transition-state theory on optB88-vdW//r2SCAN+rVV10 gives the reaction O-H* + HfCp(NMe2)3 → O-Hf(C5H5)(NMe2)2* + HNMe2 (HfCp(NMe2)3 = (cyclopentadienyl)tris(dimethylamido)hafnium) at a full inhibitor layer of 2,2,6,6-tetramethyl-3,5-heptanedione (enol) (bound by Hthd + OH* → C11H19O2* + H2O; 1.4 per nm²), less one molecule per cell, on amorphous SiO₂ surface bearing 4.1 OH groups per nm² (1.45 nm² supercell, gas pressure 10 Pa) (remark: not checked against measurements; from a constrained structure, not a true saddle; one patch of a glass that a learned potential made; the slab has a lower form; with estimated vibrations) a log10 of net reaction events per site per second at 150 °C, disregarding competing reactions of 4.1, a log10 of net reaction events per site per second at 250 °C, disregarding competing reactions of 4.1 and a log10 of net reaction events per site per second at 350 °C, disregarding competing reactions of 3.8.
transition-state theory on optB88-vdW//r2SCAN+rVV10 gives the reaction [C5H14NSi]* + Ta(NtBu)(NMe2)3 → NMe2* + [C5H14NSi]Ta(NtBu)(NMe2)2* (Ta(NtBu)(NMe2)3 = (tert-butylimido)tris(dimethylamido)tantalum) at a full inhibitor layer of (dimethylamino)trimethylsilane (bound by SiMe3(NMe2) → SiC5H14N* + ½ H2; 1.9 per nm²) on clean (0001) facet of Ru (1.57 nm² supercell, gas pressure 10 Pa) (remark: not checked against measurements; from a constrained structure, not a true saddle; the final products' energy is unknown; with estimated vibrations) a log10 of net reaction events per site per second at 150 °C, disregarding competing reactions of -30.7, a log10 of net reaction events per site per second at 250 °C, disregarding competing reactions of -26.1 and a log10 of net reaction events per site per second at 350 °C, disregarding competing reactions of -23.0.
transition-state theory on optB88-vdW//r2SCAN+rVV10 gives the reaction HfCp(NMe2)3 → C11H22HfN3* + H* (by C-H scission; HfCp(NMe2)3 = (cyclopentadienyl)tris(dimethylamido)hafnium) at a full inhibitor layer of hexanethiol (bound by HexSH → C6H13S* + ½ H2; 6.1 per nm²), less one molecule per cell, on clean (111) facet of Cu (1.48 nm² supercell, gas pressure 10 Pa) (remark: not checked against measurements; a lower path may exist; a surface atom is drawn up, over an unknown barrier; from a constrained structure, not a true saddle; the final products' energy is unknown; with estimated vibrations) a log10 of net reaction events per site per second at 150 °C, disregarding competing reactions of -34.0, a log10 of net reaction events per site per second at 250 °C, disregarding competing reactions of -28.0 and a log10 of net reaction events per site per second at 350 °C, disregarding competing reactions of -23.9.
transition-state theory on rev-vdW-DF2//r2SCAN+rVV10 gives the reaction Si(OH)(OtBu)3 → Si(OtBu)3* + OH* (Si(OH)(OtBu)3 = tris(tert-butoxy)(hydroxy)silane) on clean (110) facet of Mo (1.12 nm² supercell, gas pressure 10 Pa) (remark: this method missed its lab check on sticking probabilities; crowded by its periodic images; the adsorbed molecule has a nearly broken bond; the product can fall back, so it assumes a further step that takes 1 s) a log10 of net reaction events per site per second at 150 °C, disregarding competing reactions of 4.2, a log10 of net reaction events per site per second at 250 °C, disregarding competing reactions of 4.2, a log10 of net reaction events per site per second at 350 °C, disregarding competing reactions of 3.3 and a log10 of net reaction events per site per second at 450 °C, disregarding competing reactions of 0.7.
transition-state theory on HSE06-D3(BJ)//r2SCAN+rVV10 gives the reaction Mo(cht)(CO)2* + H2 → MoH(cht)(CO)2* + H* (with that H on an atom that held the fragment) on a-Si₃N₄ surface terminated by NH₂ (4.3 nm⁻²) and NH (4.3 nm⁻²), with Mo(cht)(CO)₂ chemisorbed through loss of CO from Mo(cht)(CO)₃ (1.16 nm² supercell, gas pressure 10 Pa) (remark: not checked against measurements; a lower path may exist; its edge-sharing tetrahedra may be unusually reactive; one patch of a glass that a learned potential made; other bonds change too; the adsorbed and transition states count from slightly different forms of the surface; the product can fall back, so it assumes a further step that takes 1 s; the reference surface relaxed to a lower form; the slab has a lower form; with estimated vibrations) a log10 of net reaction events per site per second at 150 °C, disregarding competing reactions of -17.9, a log10 of net reaction events per site per second at 250 °C, disregarding competing reactions of -16.6, a log10 of net reaction events per site per second at 350 °C, disregarding competing reactions of -15.7 and a log10 of net reaction events per site per second at 450 °C, disregarding competing reactions of -15.0.
transition-state theory on HSE06-D3(BJ)//r2SCAN+rVV10 gives the reaction O-H* + MoCl5 → O-MoCl4* + HCl at a full inhibitor layer of 3-hexyne (bound by hexyne + H* → C6H11*; 2.5 per nm²), less one molecule per cell, on amorphous HfO₂ surface bearing 6.7 OH groups per nm² (1.19 nm² supercell, gas pressure 10 Pa) (remark: not checked against measurements; from a constrained structure, not a true saddle; one patch of a glass that a learned potential made; the true top may be higher; with estimated vibrations) a log10 of net reaction events per site per second at 250 °C, disregarding competing reactions of 4.1, a log10 of net reaction events per site per second at 400 °C, disregarding competing reactions of 4.1 and a log10 of net reaction events per site per second at 550 °C, disregarding competing reactions of 4.0.
transition-state theory on r2SCAN+rVV10 predicts that the reaction Mo(CO)6 → Mo(CO)5* + CO* on clean (110) facet of W (1.13 nm² supercell, gas pressure 10 Pa) (remark: this method missed its lab check on sticking probabilities; from a constrained structure, not a true saddle; the adsorbed molecule has a nearly broken bond; with estimated vibrations) has a log10 of net reaction events per site per second at 150 °C, disregarding competing reactions of 4.2, a log10 of net reaction events per site per second at 250 °C, disregarding competing reactions of 4.2, a log10 of net reaction events per site per second at 350 °C, disregarding competing reactions of 4.1 and a log10 of net reaction events per site per second at 450 °C, disregarding competing reactions of 4.0.
transition-state theory on optB88-vdW//r2SCAN+rVV10 gives the reaction Ru(tmm)(CO)3 → C7H5O3Ru* + H* (by C-H scission, with the H going to the surface's N; Ru(tmm)(CO)3 = tricarbonyl(trimethylenemethane)ruthenium) on bare TiN(100) (1.16 nm² cell, gas at 10 Pa) (remark: r2SCAN+rVV10 missed its lab check on sticking probabilities; the product can fall back, so it assumes a further step that takes 1 s; with estimated vibrations) a log10 of net reaction events per site per second at 150 °C, disregarding competing reactions of -18.9, a log10 of net reaction events per site per second at 250 °C, disregarding competing reactions of -18.2, a log10 of net reaction events per site per second at 350 °C, disregarding competing reactions of -17.8 and a log10 of net reaction events per site per second at 450 °C, disregarding competing reactions of -17.4.
transition-state theory on HSE06-D3(BJ)//r2SCAN+rVV10 predicts that the reaction O-H* + MoCl5 → O-MoCl4* + HCl at a full inhibitor layer of ethanethiol (bound by EtSH + OH* → C2H5S* + H2O; 4.5 per nm²) on amorphous Al₂O₃ surface bearing 7.2 OH groups per nm² (1.11 nm² supercell, gas pressure 10 Pa) (remark: not checked against measurements; an unconfirmed saddle; one patch of a glass that a learned potential made; the slab has a lower form; with estimated vibrations) has a log10 of net reaction events per site per second at 250 °C, disregarding competing reactions of -11.3, a log10 of net reaction events per site per second at 400 °C, disregarding competing reactions of -9.3 and a log10 of net reaction events per site per second at 550 °C, disregarding competing reactions of -8.0.